First-principles data

When O_i in Ni7PtSi8 in P-1 is calculated with r2SCAN, the binding energy of one added O atom is 0.45 eV, the volume that one added O atom takes up is 8.3 Å³ and the change of the cell's net moment with one O atom added is 0.00 μB.

We ran r2SCAN on O_i in V4C3 in Cmmm and found that its binding energy of one added O atom is 3.43 eV, its volume that one added O atom takes up is 3.7 Å³ and its change of the cell's net moment with one O atom added is 0.00 μB.

When interstitial O in La4Pd3Sn in Pmm2 is calculated with r2SCAN, the binding energy of one added O atom is 5.20 eV, the volume that one added O atom takes up is 4.9 Å³ and the change of the cell's net moment with one O atom added is 0.00 μB.

When O_i in Sc6N5 in C2/m is calculated with r2SCAN, the binding energy of one added O atom is 7.01 eV, the volume that one added O atom takes up is -3.1 Å³ and the change of the cell's net moment with one O atom added is 0.00 μB.

When O_i in Zr3InN in Cmcm is calculated with r2SCAN, the binding energy of one added O atom is 4.42 eV, the volume that one added O atom takes up is 5.4 Å³ and the change of the cell's net moment with one O atom added is 0.00 μB.

We ran r2SCAN on O_i in Zr3GaC in Cmcm and found that its binding energy of one added O atom is 4.78 eV, its volume that one added O atom takes up is 6.5 Å³ and its change of the cell's net moment with one O atom added is 0.00 μB.

We ran r2SCAN on O_i in Hf2C in P-3m1 and found that its binding energy of one added O atom is 5.83 eV, its volume that one added O atom takes up is -2.6 Å³ and its change of the cell's net moment with one O atom added is 0.00 μB.

We ran r2SCAN on O_i in α-MgPd3 and found that its binding energy of one added O atom is 0.73 eV, its volume that one added O atom takes up is 8.8 Å³ and its change of the cell's net moment with one O atom added is 0.00 μB.